Computed values

Calculations on InYBa2Se5 (space group No. 36) (evaluated at temperature T = 300 K) with r2SCAN+rVV10 yield a frequency below which heat is carried in 100 nm grains (50%) of 45 cm-1 and a frequency below which heat is carried in 100 nm grains (90%) of 104 cm-1.